First-principles data

Calculations on titanium monosilicide (Fm-3m) with GGA-PBEsol yield a calculated band-gap energy of 0.00 eV. In experiments on TiSi (Pnma), the band gap is 0 eV (metallic, no gap).